Relaxed structures from a DFT study of Ti(CH3)2Cp2 adsorbed on Si-terminated C54-TiSi2(111) precovered with 5.5 I per nm²

They can include metastable forms and reference structures, such as a clean host or a free molecule. Learned potentials proposed many of the starting structures, and made any amorphous part.

A slab (C12H16I10Si64Ti33), relaxed in rev-vdW-DF2 with the first 40 atoms held:
135
Lattice="13.9682 0 0 -5.9337 13.0041 0 0 0 27.5" pbc="T T F"
Si 10.981 0.555 6
Si 1.509 2.181 6
Si 6.006 3.806 6
Si 10.502 5.432 6
Si 1.03 7.057 6
Si 5.526 8.683 6
Si -3.946 10.308 6
Si 0.551 11.934 6
Si 8.08 1.548 6.934
Si -1.392 3.174 6.934
Si 3.104 4.799 6.934
Si 7.601 6.425 6.934
Si -1.871 8.05 6.934
Si 2.625 9.676 6.934
Si 7.122 11.301 6.934
Si -2.35 12.927 6.934
Ti 13.449 0.798 7.256
Ti 3.977 2.423 7.256
Ti 8.473 4.049 7.256
Ti -0.999 5.674 7.256
Ti 3.498 7.3 7.256
Ti 7.994 8.925 7.256
Ti -1.478 10.551 7.256
Ti 3.019 12.176 7.256
Ti 6.051 0.165 8.19
Ti 10.548 1.791 8.19
Ti 1.076 3.416 8.19
Ti 5.572 5.042 8.19
Ti 10.068 6.667 8.19
Ti 0.597 8.293 8.19
Ti 5.093 9.918 8.19
Ti -4.379 11.544 8.19
Si 1.948 1.04 8.512
Si 6.445 2.666 8.512
Si 10.941 4.291 8.512
Si 1.469 5.917 8.512
Si 5.965 7.542 8.512
Si -3.506 9.168 8.512
Si 0.99 10.793 8.512
Si 5.486 12.419 8.512
Si 8.483 0.488 9.428
Si 12.944 2.103 9.441
Si 3.488 3.721 9.438
Si 8.017 5.343 9.441
Si 3.033 8.602 9.428
Si -1.928 11.869 9.434
Si -1.457 6.99 9.456
Si 7.553 10.218 9.454
Si 4.342 1.316 9.721
Si 8.836 2.936 9.727
Si -0.655 4.566 9.726
Si 3.844 6.188 9.72
Si 8.351 7.809 9.712
Si -1.128 9.474 9.735
Si 3.354 11.097 9.721
Si 7.844 12.714 9.734
Si 1.425 2.273 10.487
Si 5.947 3.926 10.528
Si 10.43 5.538 10.518
Si 0.961 7.128 10.47
Si 5.476 8.783 10.483
Si -3.999 10.407 10.477
Si 10.911 0.61 10.645
Si 0.523 11.99 10.649
Ti 6.772 1.524 11.099
Ti 11.264 3.137 11.115
Ti 1.829 4.74 11.12
Ti 6.314 6.412 11.079
Ti -3.157 8.027 11.122
Ti 1.383 9.579 11.113
Ti 5.874 11.22 11.108
Ti -3.64 12.887 11.132
Ti 8.382 4.172 11.947
Ti 7.967 9.011 11.943
Ti 13.3 0.857 12.001
Ti 3.895 2.51 11.96
Ti -1.056 5.753 11.969
Ti 3.493 7.336 11.985
Ti -1.453 10.677 12
Ti 2.938 12.24 11.995
Si 4.713 0.15 12.134
Si 9.15 1.778 12.137
Si 8.719 6.674 12.171
Si -0.302 3.395 12.277
Si 4.275 4.994 12.261
Si -0.791 8.289 12.284
Si 3.789 9.87 12.252
Si 8.197 11.532 12.341
Si 1.536 1.987 12.833
Si 1.133 6.994 12.794
Si 5.663 8.46 12.839
Si -3.81 10.229 12.807
Si 6.072 3.451 12.878
Si 10.588 5.315 12.865
Si 11.039 1.004 13.242
Si 0.71 12.432 13.248
I -0.788 9.66 14.644
I 3.681 11.119 14.625
I -0.404 4.776 14.734
I 7.859 12.646 14.732
I 3.224 2.145 14.839
I 7.561 4.162 14.833
I 3.772 6.331 14.764
I 7.38 8.551 14.863
H -2.435 7.209 15.558
I 6.472 0.224 15.674
I 10.707 1.781 15.676
H 10.581 4.789 16.248
C -3.201 7.014 16.304
C 10.274 5.74 16.674
H -0.359 7.382 17.032
C 10.12 7.985 17.107
H -3.644 9.054 17.1
H 12.223 3.763 17.583
C 9.314 5.928 17.711
H -1.273 8.784 17.654
C -0.878 7.79 17.916
C 9.219 7.316 17.971
H 8.744 5.146 18.206
H 0.298 5.322 18.379
C -1.699 4.331 18.509
Ti -2.53 6.562 18.594
H 8.585 7.785 18.717
H -0.138 7.904 18.722
C -0.616 5.136 18.936
H 10.318 3.846 19.499
C 11.268 4.375 19.519
H -3.283 8.927 19.734
C -0.947 5.679 20.2
C -3.053 7.946 20.178
C -2.231 5.206 20.563
H -0.343 6.381 20.768
H 10.044 7.631 20.775
H -2.198 8.056 20.861
H 11.199 5.46 21.471

A slab (C12H16I10Si64Ti33), relaxed in rev-vdW-DF2 with the first 40 atoms held:
135
Lattice="13.9682 0 0 -5.9337 13.0041 0 0 0 27.5" pbc="T T F"
Si 10.981 0.555 6
Si 1.509 2.181 6
Si 6.006 3.806 6
Si 10.502 5.432 6
Si 1.03 7.057 6
Si 5.526 8.683 6
Si -3.946 10.308 6
Si 0.551 11.934 6
Si 8.08 1.548 6.934
Si -1.392 3.174 6.934
Si 3.104 4.799 6.934
Si 7.601 6.425 6.934
Si -1.871 8.05 6.934
Si 2.625 9.676 6.934
Si 7.122 11.301 6.934
Si -2.35 12.927 6.934
Ti 13.449 0.798 7.256
Ti 3.977 2.423 7.256
Ti 8.473 4.049 7.256
Ti -0.999 5.674 7.256
Ti 3.498 7.3 7.256
Ti 7.994 8.925 7.256
Ti -1.478 10.551 7.256
Ti 3.019 12.176 7.256
Ti 6.051 0.165 8.19
Ti 10.548 1.791 8.19
Ti 1.076 3.416 8.19
Ti 5.572 5.042 8.19
Ti 10.068 6.667 8.19
Ti 0.597 8.293 8.19
Ti 5.093 9.918 8.19
Ti -4.379 11.544 8.19
Si 1.948 1.04 8.512
Si 6.445 2.666 8.512
Si 10.941 4.291 8.512
Si 1.469 5.917 8.512
Si 5.965 7.542 8.512
Si -3.506 9.168 8.512
Si 0.99 10.793 8.512
Si 5.486 12.419 8.512
Si 8.495 0.482 9.437
Si 12.998 2.106 9.449
Si 3.517 3.725 9.429
Si 8.023 5.351 9.444
Si -1.468 6.988 9.434
Si 2.996 8.602 9.44
Si 7.514 10.228 9.443
Si -1.94 11.845 9.45
Si 4.332 1.313 9.727
Si -0.659 4.594 9.727
Si 3.828 6.205 9.725
Si 8.354 7.814 9.728
Si -1.113 9.436 9.719
Si 3.354 11.076 9.714
Si 7.858 12.698 9.714
Si 8.833 2.943 9.751
Si 10.894 0.647 10.514
Si 1.457 2.265 10.463
Si 5.964 3.914 10.491
Si 5.468 8.791 10.491
Si -4.012 10.415 10.509
Si 0.474 12.029 10.495
Si 10.451 5.506 10.614
Si 0.975 7.105 10.663
Ti 6.808 1.507 11.13
Ti 11.303 3.113 11.119
Ti 1.866 4.697 11.118
Ti 6.312 6.395 11.101
Ti -3.176 8.019 11.116
Ti 1.317 9.642 11.105
Ti 5.85 11.265 11.114
Ti -3.627 12.89 11.098
Ti -1.549 10.66 11.939
Ti 13.401 0.854 11.965
Ti 3.945 2.493 11.957
Ti 8.467 4.186 11.993
Ti -1.074 5.764 11.989
Ti 3.358 7.327 12.008
Ti 7.914 9.031 11.973
Ti 2.971 12.269 11.962
Si 8.714 6.674 12.14
Si -0.772 8.277 12.133
Si 9.194 1.821 12.24
Si 3.735 9.879 12.242
Si 4.646 0.159 12.33
Si -0.306 3.399 12.27
Si 4.273 4.993 12.296
Si 8.277 11.533 12.281
Si 1.608 2.077 12.787
Si 6.13 3.541 12.835
Si 5.561 8.43 12.835
Si 0.642 11.836 12.834
Si 11.076 0.516 12.858
Si -3.873 10.049 12.863
Si 10.628 5.783 13.197
Si 1.119 7.558 13.278
I -0.305 4.659 14.624
I 3.864 6.082 14.722
I 3.593 11.193 14.682
I 8.037 12.905 14.738
I 4.287 1.433 14.767
I 7.235 8.71 14.848
I -2.251 10.386 14.835
I 7.673 4.005 14.877
H 9.867 1.187 15.533
I 10.438 6.554 15.644
I 0.871 8.331 15.706
H 7.71 0.766 16.319
C 10.559 1.407 16.343
H 10.687 3.638 16.285
C 10.993 2.696 16.732
C 11.172 0.457 17.212
H 5.129 12.382 17.165
C 7.768 0.773 17.405
C 11.866 2.548 17.835
H 8.734 4.302 17.816
H 6.762 2.696 17.938
H 2.877 11.849 17.875
C 11.982 1.169 18.128
C 2.413 12.768 18.225
C 7.252 1.78 18.256
H 12.323 3.36 18.396
Ti 9.657 1.741 18.515
C 9.204 3.854 18.707
H 12.571 0.734 18.93
H 10.134 4.408 18.904
C 8.184 0.153 19.576
C 7.514 1.398 19.594
H 8.516 3.994 19.555
H 2.6 12.608 20.445
C 10.478 1.618 20.517
H 7.286 1.986 20.479
H 11.316 2.327 20.605
H 10.851 0.617 20.786
H 9.7 1.895 21.244

A slab (C12H16I10Si64Ti33), relaxed in rev-vdW-DF2 with the first 40 atoms held:
135
Lattice="13.9682 0 0 -5.9337 13.0041 0 0 0 27.5" pbc="T T F"
Si 10.981 0.555 6
Si 1.509 2.181 6
Si 6.006 3.806 6
Si 10.502 5.432 6
Si 1.03 7.057 6
Si 5.526 8.683 6
Si -3.946 10.308 6
Si 0.551 11.934 6
Si 8.08 1.548 6.934
Si -1.392 3.174 6.934
Si 3.104 4.799 6.934
Si 7.601 6.425 6.934
Si -1.871 8.05 6.934
Si 2.625 9.676 6.934
Si 7.122 11.301 6.934
Si -2.35 12.927 6.934
Ti 13.449 0.798 7.256
Ti 3.977 2.423 7.256
Ti 8.473 4.049 7.256
Ti -0.999 5.674 7.256
Ti 3.498 7.3 7.256
Ti 7.994 8.925 7.256
Ti -1.478 10.551 7.256
Ti 3.019 12.176 7.256
Ti 6.051 0.165 8.19
Ti 10.548 1.791 8.19
Ti 1.076 3.416 8.19
Ti 5.572 5.042 8.19
Ti 10.068 6.667 8.19
Ti 0.597 8.293 8.19
Ti 5.093 9.918 8.19
Ti -4.379 11.544 8.19
Si 1.948 1.04 8.512
Si 6.445 2.666 8.512
Si 10.941 4.291 8.512
Si 1.469 5.917 8.512
Si 5.965 7.542 8.512
Si -3.506 9.168 8.512
Si 0.99 10.793 8.512
Si 5.486 12.419 8.512
Si 8.48 0.49 9.422
Si 12.939 2.097 9.427
Si 3.493 3.721 9.427
Si 8.023 5.348 9.444
Si 3.062 8.601 9.442
Si 7.564 10.226 9.442
Si -1.928 11.872 9.431
Si -1.443 6.986 9.451
Si 4.343 1.319 9.733
Si 8.844 2.933 9.727
Si -0.645 4.562 9.704
Si 3.85 6.187 9.711
Si 8.348 7.822 9.718
Si -1.131 9.475 9.721
Si 3.352 11.102 9.704
Si 7.843 12.716 9.729
Si 1.445 2.278 10.509
Si 5.979 3.932 10.525
Si 10.444 5.538 10.506
Si 1.008 7.145 10.536
Si 5.505 8.779 10.504
Si -3.995 10.403 10.476
Si 0.517 12.002 10.647
Si 10.912 0.604 10.679
Ti 6.768 1.525 11.102
Ti 11.267 3.143 11.095
Ti 1.834 4.746 11.106
Ti 6.335 6.403 11.082
Ti -3.13 8.02 11.121
Ti 1.387 9.612 11.065
Ti 5.881 11.212 11.073
Ti -3.638 12.879 11.136
Ti 8.381 4.162 11.943
Ti 13.286 0.835 12.012
Ti 3.879 2.498 11.987
Ti -1.06 5.723 11.958
Ti 3.4 7.309 12.006
Ti 7.909 8.974 11.977
Ti -1.434 10.629 12.012
Ti 2.947 12.237 11.981
Si 9.16 1.763 12.137
Si -0.256 3.361 12.139
Si 4.313 4.989 12.133
Si 4.717 0.127 12.152
Si -0.674 8.221 12.195
Si 3.78 9.853 12.201
Si 8.724 6.655 12.256
Si 8.203 11.501 12.339
Si -3.814 10.203 12.799
Si 1.515 1.931 12.869
Si 6.062 3.47 12.883
Si 10.603 5.26 12.852
Si 5.608 8.415 12.895
Si 1.123 6.737 12.957
Si 0.733 12.431 13.248
Si 11.09 1.199 13.288
I -0.64 9.593 14.599
I 3.774 11.185 14.573
I 8.531 8.025 14.735
I 7.802 12.589 14.721
I 7.658 4.021 14.82
I 4.262 6.987 14.849
I 3.181 2.244 14.87
I -0.224 5.362 14.855
I 10.987 2.178 15.646
I 6.541 0.218 15.674
H -3.558 10.201 15.875
H -2.785 8.044 16.541
C -3.752 10.807 16.755
H -2.02 12.214 16.766
C -2.95 11.876 17.216
H 8.292 9.963 17.546
C -2.737 8.042 17.626
C -4.864 10.678 17.638
H -0.548 8.242 18.026
H -0.32 10.764 17.965
H 9.082 7.824 18.23
C -1.56 8.127 18.407
C -3.552 12.401 18.383
C 10.125 7.925 18.516
C -4.735 11.668 18.641
Ti -2.896 10.093 18.847
C -0.872 10.868 18.915
H 2.787 0.19 19.007
H -0.902 11.939 19.168
H 8.558 11.82 19.479
H -0.308 10.333 19.694
C -3.341 7.938 19.839
C -1.934 8.068 19.77
H -1.262 8.16 20.619
H 10.035 7.883 20.748
C -3.311 10.608 20.912
H -3.184 11.693 21.045
H -4.329 10.344 21.241
H -2.598 10.083 21.567

A slab (C12H16I10Si64Ti33), relaxed in rev-vdW-DF2 with the first 40 atoms held:
135
Lattice="13.9682 0 0 -5.9337 13.0041 0 0 0 27.5" pbc="T T F"
Si 10.981 0.555 6
Si 1.509 2.181 6
Si 6.006 3.806 6
Si 10.502 5.432 6
Si 1.03 7.057 6
Si 5.526 8.683 6
Si -3.946 10.308 6
Si 0.551 11.934 6
Si 8.08 1.548 6.934
Si -1.392 3.174 6.934
Si 3.104 4.799 6.934
Si 7.601 6.425 6.934
Si -1.871 8.05 6.934
Si 2.625 9.676 6.934
Si 7.122 11.301 6.934
Si -2.35 12.927 6.934
Ti 13.449 0.798 7.256
Ti 3.977 2.423 7.256
Ti 8.473 4.049 7.256
Ti -0.999 5.674 7.256
Ti 3.498 7.3 7.256
Ti 7.994 8.925 7.256
Ti -1.478 10.551 7.256
Ti 3.019 12.176 7.256
Ti 6.051 0.165 8.19
Ti 10.548 1.791 8.19
Ti 1.076 3.416 8.19
Ti 5.572 5.042 8.19
Ti 10.068 6.667 8.19
Ti 0.597 8.293 8.19
Ti 5.093 9.918 8.19
Ti -4.379 11.544 8.19
Si 1.948 1.04 8.512
Si 6.445 2.666 8.512
Si 10.941 4.291 8.512
Si 1.469 5.917 8.512
Si 5.965 7.542 8.512
Si -3.506 9.168 8.512
Si 0.99 10.793 8.512
Si 5.486 12.419 8.512
Si 8.481 0.49 9.422
Si 12.939 2.097 9.427
Si 3.493 3.72 9.428
Si 8.024 5.349 9.444
Si 3.062 8.6 9.442
Si 7.564 10.226 9.441
Si -1.927 11.872 9.432
Si -1.443 6.985 9.451
Si 4.344 1.318 9.735
Si 8.844 2.934 9.726
Si -0.645 4.562 9.703
Si 3.849 6.186 9.711
Si 8.347 7.822 9.718
Si -1.131 9.474 9.721
Si 3.351 11.101 9.704
Si 7.843 12.716 9.73
Si 1.446 2.277 10.508
Si 5.981 3.932 10.525
Si 10.444 5.537 10.505
Si 1.009 7.145 10.537
Si 5.506 8.78 10.504
Si -3.995 10.403 10.475
Si 0.518 12.002 10.647
Si 10.912 0.603 10.678
Ti 6.769 1.524 11.103
Ti 11.266 3.142 11.095
Ti 1.834 4.746 11.105
Ti 6.335 6.403 11.082
Ti -3.131 8.019 11.122
Ti 1.387 9.611 11.065
Ti 5.88 11.212 11.073
Ti -3.637 12.878 11.136
Ti 8.381 4.162 11.943
Ti 13.285 0.833 12.013
Ti 3.879 2.498 11.989
Ti -1.06 5.721 11.956
Ti 3.4 7.307 12.006
Ti 7.907 8.974 11.975
Ti -1.432 10.628 12.012
Ti 2.951 12.237 11.983
Si 9.16 1.764 12.136
Si -0.256 3.36 12.137
Si 4.314 4.989 12.129
Si 4.717 0.126 12.154
Si -0.673 8.22 12.195
Si 3.781 9.851 12.202
Si 8.723 6.655 12.256
Si 8.202 11.5 12.339
Si -3.815 10.205 12.797
Si 1.514 1.929 12.868
Si 6.062 3.47 12.883
Si 10.603 5.261 12.852
Si 5.608 8.412 12.896
Si 1.123 6.734 12.957
Si 0.734 12.428 13.246
Si 11.087 1.192 13.286
I -0.64 9.588 14.599
I 3.768 11.177 14.575
I 8.521 8.015 14.73
I 7.795 12.586 14.719
I 7.658 4.013 14.821
I 4.257 6.975 14.848
I 3.176 2.239 14.872
I -0.221 5.349 14.851
I 10.984 2.167 15.646
I 6.534 0.21 15.673
H -3.542 10.195 15.84
H -2.79 8.038 16.517
C -3.756 10.799 16.716
H -2.046 12.231 16.749
C -2.975 11.88 17.189
H 8.289 9.929 17.479
C -2.744 8.038 17.603
C 9.091 10.654 17.584
H -0.343 10.783 17.941
H -0.558 8.257 18.003
H 9.076 7.806 18.204
C -3.601 12.395 18.347
C -1.568 8.136 18.384
C 10.118 7.918 18.491
C -4.776 11.645 18.59
Ti -2.918 10.093 18.815
C -0.899 10.883 18.888
H 2.718 0.189 18.978
H -0.939 11.954 19.141
H 8.504 11.786 19.419
C -1.943 8.078 19.747
H -0.334 10.353 19.671
C -3.349 7.939 19.815
H -1.272 8.177 20.596
H 10.027 7.883 20.723
C -3.342 10.614 20.877
H -3.225 11.701 21.007
H -4.359 10.343 21.205
H -2.627 10.097 21.534
